Calculated properties

PET-OMAD-S (machine-learned potential) gives MnAl6 in Cmcm (+2.25% biaxial strain in the (001) plane) an E(ε) − E(0) of 9.148 meV atom⁻¹ and a mean in-plane stress σ_∥ (positive = tensile) of 4.192 GPa.
PBE+D3(BJ) predicts that ordered Zr0.5Ti0.5I4 in C2, monoclinic (biaxially strained by -0.5% in the (100) plane) has an E(ε) − E(0) of 0.251 meV atom⁻¹ and a mean in-plane stress σ_∥ (positive = tensile) of -0.186 GPa.
PBE+U gives MnSiO4 in P213, cubic an E_form of -2.21 eV per atom.
PBE predicts that cubic NaTaO3 (at 4 GPa) (remark: doubtful) has an electron effective mass of 0.41 m₀.